First-principles data

Calculations on CaFeO2Br (C2/m, No. 12) with r2SCAN+U yield a ΔHf of -2.24 eV per atom.
With r²SCAN, we obtain for LiPbBrF2 (Cmcm) an electron effective mass of 0.97 m₀.
Calculations on Na2Sn2S3 (Cm) with r2SCAN+rVV10 yield a me* along b of 0.78 m₀, an electron effective mass along [10−1] of 0.88 m₀ and an electron effective mass at 16° from [101] of 1.1 m₀.
Calculations on Tl2AgFeF6 (R-3) with r2SCAN+U yield a magnetization M of 0.00 μB per atom.
With r²SCAN, we obtain for C (Fd-3m) a per-atom electron population of the occupied C(2p) states of 2.8 and a VBM-referenced center of mass of the occupied C 2p partial DOS of -6.91 eV.
Calculations on Ba2Au3Al4Sn (P-4m2, No. 115) with r²SCAN yield an EFG Vzz (Ba) of 4.26 ×10²¹ V/m², a η of the EFG at Ba of 0.98, a magnitude of the Ba quadrupole coupling constant of 24.3 MHz, a highest ν_NQR(Ba) of 14.0 MHz, an EFG Vzz (Sn) of -20.0 ×10²¹ V/m² and a η of the EFG at Sn of 0.00.
Calculations on Cs2Te3 (Cmc21, No. 36) with r2SCAN+rVV10 yield a density-of-states mass of conduction electrons of 0.78 m₀, an effective density of states in the conduction band at 300 K of 1.7e+19 per cm³, an energy distance from the lowest conduction band to the next of 0.60 eV, a hole effective mass of 1.6 m₀, an effective hole mass for density of states calculations of 3.1 m₀ and a valence band effective density of states Nv at 300 K of 1.4e+20 per cm³.
With r2SCAN+rVV10, we obtain for Na2ReBr6 (sodium hexabromorhenate) (R-3, No. 148) an elastic constant C11 of 33.9 GPa, an elastic constant C12 of 12.1 GPa, an elastic constant C13 of 7.4 GPa, an elastic constant C33 of 20.3 GPa, an elastic constant C44 of 7.4 GPa and an elastic constant C14 of 0.3 GPa.
With r²SCAN, we obtain for Mn2Pd8In (C2/m, No. 12) an average Bader charge of Mn of 0.91 e, an average Bader charge of Pd of -0.33 e and an average Bader charge of In of 0.83 e.
With r²SCAN, we obtain for Mn2Si (Pnma, No. 62) a slope of ln(magnetic moment) vs. ln(volume) of 1.00 and an incompressibility K of 140 GPa.
Calculations on Sc6NiSn2 (P-62m, No. 189) with r²SCAN yield a ΔHf of -0.55 eV per atom.
With r²SCAN, we obtain for Ni4Pt4Cu (I4/mmm) a ħω_p (intraband, unscreened) of 5.35 eV, a minimum unscreened ħω_p over polarizations of 5.08 eV, a quasi-static Q_LSPR (−ε1/ε2) at 633 nm of 0.68, a solar-weighted absorptance of an optically thick sample of 28 %, a visible transmittance T_vis at a film thickness of 10 nm of 21 % and a spectral width of the hyperbolic regime of 0.00 eV.
Calculations on Cs2LiSbBr6 (Fm-3m, No. 225) with r2SCAN+rVV10 yield a VBM-referenced center of mass of the occupied Br 4p partial DOS of -1.93 eV.
Calculations on Zr3CoIn (C2/m, No. 12) with r²SCAN yield a Fermi-level density of states of 0.72 per eV per atom.
With r²SCAN, we obtain for BaNiCuAs2 (I-4m2) a plasma energy ħω_p of 4.21 eV, a square root of the mean-square Fermi velocity of 4.95 ×10⁵ m/s, a ρ0λ product of 14.5 ×10⁻¹⁶ Ω m², a min. plasma freq. of 2.77 eV, a maximum plasma energy ħω_p of 4.77 eV and a ρ0λ along the best axis of 11.4 ×10⁻¹⁶ Ω m².
With r2SCAN+U, we obtain for NaPb2MoF8 (P2/m, No. 10) an EFG Vzz (Mo) of -4.09 ×10²¹ V/m², a η of the EFG at Mo of 0.75, a magnitude of the Mo quadrupole coupling constant of 2.17 MHz and a highest ν_NQR(Mo) of 0.600 MHz.
With r²SCAN, we obtain for Ba2SrRhO6 (C2/m, No. 12) a modulus of elasticity in shear of 26.2 GPa, an E of 72.8 GPa, a ν of 0.39, a density of 5.99 g/cm^3, an incompressibility K of 109 GPa and a universal anisotropy factor AU of 4.6.
With r²SCAN, we obtain for BaAu2Zn2In (P-3m1, No. 164) a Bader volume averaged over Ba sites of 28.4 Å3, a Bader volume averaged over Au sites of 28.2 Å3, a Bader volume averaged over Zn sites of 17.2 Å3 and a Bader volume averaged over In sites of 19.0 Å3.
With r²SCAN, we obtain for RaOsO3 (P63/mmc, No. 194) an average Bader charge of Ra of 1.66 e, an average Bader charge of Os of 1.86 e and an average Bader charge of O of -1.17 e.
Calculations on Mg2GaAl (C2/m) with r²SCAN yield a Ga 4s PDOS at EF (states/eV/Ga atom) of 0.075, a Ga 4p PDOS at EF (states/eV/Ga atom) of 0.45 and an Al 3p PDOS at EF (states/eV/Al atom) of 0.39.
Experimentally, TiS2 (C6, P-3m1) has an optical gap of 0.7 eV (298 K, Ti1+xS2, x near 0). With HSE, we obtain for cubic TiS2 (Fd-3m) a calculated E_gap of 0.25 eV.
With r²SCAN, we obtain for TmHg (Pm-3m, No. 221) an interband part of Im ε(ω) at a photon energy of 0.5 eV of 21, an interband part of Im ε(ω) at a photon energy of 0.75 eV of 13, an interband part of Im ε(ω) at a photon energy of 1 eV of 12, an interband part of Im ε(ω) at a photon energy of 1.25 eV of 15, an interband part of Im ε(ω) at a photon energy of 1.5 eV of 16 and an interband part of Im ε(ω) at a photon energy of 2 eV of 16.
Calculations on CaPb3 (Pm-3m, No. 221) with r²SCAN yield a Bader volume averaged over Ca sites of 15.7 Å3 and a Bader volume averaged over Pb sites of 34.3 Å3.
Calculations on CaIn2O4 (calcium indate) (Pnma, No. 62) with r2SCAN shifted to the HSE06 gap yield a refractive index na at 589 nm of 2.00, a refractive index for 589 nm light polarised parallel to the b-axis of 2.03 and a real part of the refractive index for E ∥ c at 589 nm of 2.02.